Computed values

crystal, space group, method, spacing between the uppermost valence band and the next one of like spin [eV]
La3Cr2CmV2O12, Pmm2, r2SCAN+U, 0.07